Simulation summary

Ni2Co2SbAs3 (space group #25), at 20 GPa | PBEsol | mean atomic volume 13.0 Å^3/atom
SnSiS2Se2, nanosheet, in the unit cell of SnGeS2Se2 | HSE06 | computed VBM–CBM gap 0.96 eV
NaCl-type scandium bismuthide | r2SCAN | density of states N(E) averaged over approximately EF ± 0.2 eV 0.153 states/eV per atom | avg. Fermi velocity vF 6.267 10⁵ m/s | modulus of rigidity (Hill average) 36.44 GPa | VRH Young's modulus 91.81 GPa | elastic stiffness coefficient c11 143.1 GPa | elastic stiffness coefficient c12 23.96 GPa
CoHg5O6 (space group P3m1) | CHGNet 0.3.0 (machine-learned potential) (remark: doubtful: it relaxed to a cell whose proportions differ from the given one's by over 8%) | lowest optical phonon frequency at Γ (imaginary shown as negative) 20.13 1/cm
WAsBr, sheet, +2% biaxial strain in its plane | BLYP | lowest optical phonon frequency at Γ (imaginary shown as negative) 118.1 1/cm
antimony trioxide (space group #132) | LDA | formation enthalpy -1.10 eV/atom; vs observed: Sb4O6 (senarmontite, cubic, Fd-3m): formation enthalpy = -336.8 kcal/mol
WGeO4 (space group #198) | r2SCAN | mean atomic volume 16.0 Å^3/atom
ZrHfN (space group #65) | PBE (remark: without LO-TO splitting) | top zone-centre optical mode 544 1/cm
ReSSe, nanosheet | LDA | density of states N(E) averaged over approximately EF ± 0.2 eV 0.538 states/eV per atom
Al2GaP3 (space group #156) | HSE06@PBE | computed direct band gap 2.959 eV
chalcopyrite SnMgAs2 | r2SCAN | computed direct band gap 0.975 eV
TiGe2O6 (space group #5), in the unit cell of TiSi2O6 | HSE06 | computed VBM–CBM gap 6.03 eV